First-principles data

[MS-PBEl] ZrMoCo4 [F-43m] (remark: doubtful: a missing or small moment may come from starting with too little spin, or none): formation energy from the elements = -0.03 eV/atom
[r²SCAN+rVV10] ordered Sn0.5Si0.5O2 [P2/c]: formation energy from the elements = -2.39 eV/atom
[WC] KHI2 [R-3m]: formation energy from the elements = -0.87 eV/atom
[HSE06 hybrid DFT] ScMg6Y [P4/mmm]: formation energy from the elements = -0.06 eV/atom